Calculated properties

When the gas-phase abstraction Ru(cymene)(tmm) + CH3 → Ru(cyclo[C(C(CH3)2)CHCHC(CH3)CHCH])(tmm) + CH4 (cymene: p-cymene, tmm: trimethylenemethane) is calculated with transition-state theory with Eckart tunneling on PBE0-D3(BJ)//ωB97X-D3(BJ) (remark: not checked against measurements), the log10 of the rate constant in cm³ molecule⁻¹ s⁻¹ (100 °C, high-pressure limit) is -15.7, the log10 of the rate constant in cm³ molecule⁻¹ s⁻¹ (200 °C, high-pressure limit) is -15.2, the log10 of the rate constant in cm³ molecule⁻¹ s⁻¹ (300 °C, high-pressure limit) is -14.9 and the log10 of the rate constant in cm³ molecule⁻¹ s⁻¹ (400 °C, high-pressure limit) is -14.6.

When As replacing N (As_N) in cubic BN (charge state +2) is calculated with r2SCAN meta-GGA (remark: rough, as its electronic state depends on the k-points; the force constants are rough), the on-site force constant of As (softest direction) is 21.6 eV/Å², the on-site force constant of As (intermediate direction) is 44.5 eV/Å² and the on-site force constant of As (stiffest direction) is 44.5 eV/Å².

We ran ωB97M-V/SMD//B3LYP-D4 on H3PO4-promoted Si–N hydrolysis of the silicon nitride model cluster Si(NHSiH3)F2-NHSiH3 in water (associative pathway, 3 additional explicit waters, etchant concentration 1 mol/L) (remark: this method missed its lab check) and found that its Gibbs energy of the reactant complex relative to the separated reactants (25 °C) is 29.1 kJ/mol, its Gibbs energy of the first transition state relative to the separated reactants (Si-O forms, 25 °C) is 33.6 kJ/mol, its Gibbs energy of the first intermediate relative to the separated reactants (adduct, 25 °C) is 29.5 kJ/mol, its Gibbs energy of the second transition state relative to the separated reactants (2 H transfers, 25 °C) is 32.2 kJ/mol, its Gibbs energy of the second intermediate relative to the separated reactants (adduct, 25 °C) is 0.1 kJ/mol and its Gibbs energy of the third transition state relative to the separated reactants (H transfer, 25 °C) is 39.4 kJ/mol.

When the gas-phase dissociation SiMe3(nBu) → SiMe3 + nBu is calculated with B2GP-PLYP-D3(BJ)//ωB97X-D3(BJ) (remark: not checked against measurements), the bond dissociation energy at 0 K is 3.74 eV.

We ran HSE06 hybrid DFT on an added N atom (bonded to 1 N at 1.51 Å, 2 Zn at 1.97 to 1.98 Å and 1 Hf at 2.16 Å; 1.1 Å into the amorphous InGaZn4O7 from the interface) at an O vacancy with 2 N in place of 2 O beside it (charge +2; 0.8 Å into the amorphous InGaZn4O7 from the interface) in a stack of amorphous InGaZn4O7 capped with amorphous HfO2 (remark: one small model of the interface; includes a wider rearrangement of the stack; atoms move off their sites) and found that its intrinsic-atomic-orbital (IAO) charge of N (ground state) is -1.02 e.

We ran HSE06 hybrid DFT on interstitial C near the interface of SiO2 on 4H-SiC(11-20) (0.9 Å into the 4H-SiC from interface 1, bonded to 1 C + 2 Si at charge +2, bonded to 1 C + 3 Si at charge -2) (remark: one site in one model) and found that its net spin moment (charge state -1) is 1 μB, its length of the C atom's shortest bond, to C (charge state -1) is 1.43 Å, its intrinsic atomic orbital (IAO) charge of the C atom (charge state -1) is -0.86 e and its largest Hirshfeld spin of one atom, on C (charge state -1) is 0.46 μB.

We ran r²SCAN+rVV10 on a surface Al atom (bonded to 10 Al, and to Mo of the adsorbate; 2.2 Å below the adsorbate-free surface's top heavy atom) beside the adsorbed product of the step MoO2Cl* → MoO2* + Cl* (earlier: MoO2Cl2 dissociates at its bond to Cl) on bare Al(111) surface (θ = 0.91 nm⁻²) (remark: the product may have lower forms) and found that its shortest bond length Al-Al is 2.73 Å, its longest bond length Al-Al is 2.89 Å and its bond length Al-Mo (to the adsorbate) is 2.75 Å.

We ran rev-vdW-DF2//r²SCAN+rVV10 on the reaction O-[C3H9Si]* + Hf(NMe2)4 → O-Hf(NMe2)3* + [C3H9Si]NMe2 (Hf(NMe2)4 = tetrakis(dimethylamido)hafnium) at a full inhibitor layer of hexamethyldisilazane (bound by SiMe3(NHSiMe3) + H* → SiC3H9* + SiC3H11N; 2.5 per nm²), less one molecule per cell, on amorphous HfO2 with 6.7 OH per nm² (1.19 nm² cell) (remark: not checked against measurements; one patch of a glass that a learned potential made; other bonds change too) and found that its reaction energy (from the separated reactants to the adsorbed products) is -1.48 eV and its reaction energy (from the separated reactants to the separated products) is -0.53 eV.

When the isolated neutral S–Kr diatomic system (lowest electronic state found, interaction energy divided by the bare nuclear Coulomb repulsion) is calculated with scalar-relativistic r²SCAN (remark: not checked against measurements), the screening function (0.5 Å apart) is 0.0697, the screening function (0.6 Å apart) is 0.0468, the screening function (0.7 Å apart) is 0.0334, the screening function (0.8 Å apart) is 0.0250, the screening function (0.9 Å apart) is 0.0189 and the screening function (1 Å apart) is 0.0141.

When an O atom (neighbours Ga at 1.80 Å (which has 4 O), Zn at 1.91 Å (4 O), Zn at 1.95 Å (4 O)) in amorphous phase of In-Ga-Zn-O with 1:1:2 cation stoichiometry (sample 2, generated by quenching, no defect introduced, smeared by 1 eV, energy axis anchored to the peak position measured for ZnO) is calculated with LAK with a full core hole on r²SCAN geometries (remark: such values missed their lab check; a learned potential made the glass), the onset of the O K-edge absorption (where the cross-section reaches 0.25 Mb) is 532.12 eV, the centroid of the O K-edge absorption (over 528 to 548 eV) is 538.48 eV and the peak energy of the O K-edge absorption (the only peak) is 535.8 eV.

When the gas-phase dissociation ZrCl3(OEt)⁺ → ZrCl3⁺ + OEt is calculated with ωB97M-V//ωB97X-D3(BJ) (remark: not checked against measurements; a structure keeps a stray imaginary mode), the dissociation energy at 0 K is 2.54 eV.

We ran DFT (PBEsol) on the band of the antisymmetric Ir-O stretch of O bonded to three Ir (8 modes per cell) on Ir(111), with a quarter layer of O in fcc hollows (2×2) (cell covering 1.0 square nanometres) (remark: not checked against measurements) and found that its infrared intensity (per cell, field normal to the surface) is 0.0 km/mol.